Crystal  Space group  Case  measured  Method  Remark  Result
Ba2LaCu2TlO7  Pmm2  -  -  PBE  -  computed band gap 0.00 eV
CdZn4S5  R3m  -  -  PET-OMat-S (machine-learned potential)  -  formation energy -0.77 eV per atom
ZrSnSe4  -  sheet, same cell size and shape as TiSnSe4  -  r2SCAN  -  work function 5.79 eV
YScIn2N4  R-3m  ε_[11-20] = -4.5%, uniaxial  -  r2SCAN  without LO-TO splitting  highest zone-center phonon 624 cm⁻¹
InGaAl2N4  P-42m  -0.5% equibiaxial strain in (001)  -  PBE0  -  computed band gap 3.85 eV
HfSn3O8  Cm  -  -  r2SCAN  -  computed band gap 2.59 eV
VReS4  -  sheet, -1% biaxial strain in its plane  -  LDA (VWN)  -  hole mass (harmonic mean over directions) 2.570 m_e
Mg3CuZn2O6  Cm  -  -  MACE-MPA-0 (machine-learned potential)  -  volume 12.3 Å³ per atom
Cu2PbSnTe4  I-4  -  -  r2SCAN  -  computed band gap 0.00 eV
TiMoGe2Si2  C2  -  -  PBEsol  -  volume 14.4 Å³ per atom
layered Li2MnO3  C2/m  ε_[100] = +0.75%, uniaxial  -  MACE-MPA-0 (machine-learned potential)  not the ground state  energy relative to the unstrained cell 0.358 meV/atom; uniaxial stress, positive in tension 1.748 GPa
lanthanum disilicate  Fd-3m  -  La2Si2O7 (monoclinic, P21/c): density 4.85 g/cm³  PBE  -  lattice constant a 10.07 Å; density 5.803 g/cm³; mean distance to the nearest neighbour 1.975 Å; shortest distance from La to its first shell of neighbours 2.180 Å; longest distance from La to its first shell of neighbours 2.180 Å